Calculated properties

Task: estimate the DFT-r2SCAN result for CsEu2Nb3O10 in P4/mmm, no. 123.
Answer: ρ 6.09 g/cm³, decomposition energy ΔEd (compound minus competing phases) -17 meV per atom, atomisation energy per atom 6.36 eV per atom and electronic DOS g(EF) 0.51 per eV per atom

Q: What does r2SCAN+rVV10 give for Ba3CrSbO3 in P63/m?
A: The enthalpy of formation is -2.4 eV per atom.

Q: What does r2SCANh give for CuFeF6 in R-3, no. 148?
A: The magnetic moment per atom is 0.4 Bohr magnetons per atom.

Q: What does DFT-r2SCAN give for Sr(N3)2 in I41/amd?
A: The ρ is 2.60 g/cm³ and the atomisation energy per atom is 4.48 eV per atom.
Experimentally, Sr(N3)2 (Fddd) has a density of 2.73 g/cm³.

Task: estimate the HSEsol result for CsAgSe in P4/nmm.
Answer: enthalpy of formation -0.8 eV per atom

Q: What does DFT-r2SCAN give for PaIrIn in P-62m, no. 189?
A: The ρ is 14.04 g/cm³, the atomisation energy per atom is 6.02 eV per atom and the electronic DOS g(EF) is 0.338 per eV per atom.

Task: estimate the DFT-PBE result for Zr6FeSb in Fm-3m, no. 225.
Answer: maximum local magnetic moment 2.70 μ_B, saturation magnetisation μ_0M_s 0.00 T, absolute value of the spin polarization at EF 0.0 % and energy advantage of parallel spin alignment over the best alternative arrangement -41 meV per magnetic atom

Q: What does DFT-r2SCAN give for CaAu6Bi2 in P3m1?
A: The enthalpy of formation is -0.3 eV per atom.

Task: estimate the r2SCAN+U result for Li3Fe5Mo2O10 in P-1, no. 2.
Answer: enthalpy of formation -1.8 eV per atom

Q: What does r2SCAN+U give for Nd3FeO6 in Cmc21, no. 36?
A: The V/N is 15 Å^3/atom.

Task: estimate the DFT-r2SCAN result for PtHf2O6 in Pnnm, no. 58.
Answer: ρ 8.39 g/cm³, decomposition energy ΔEd (compound minus competing phases) 164 meV per atom and atomisation energy per atom 6.52 eV per atom

Q: What does DFT-PBE give for Li3Mn2GeP in P4mm, no. 99?
A: The maximum local magnetic moment is 3.13 μ_B, the saturation magnetisation μ_0M_s is 0.00 T, the absolute value of the spin polarization at EF is 0.0 % and the energy advantage of parallel spin alignment over the best alternative arrangement is -132 meV per magnetic atom.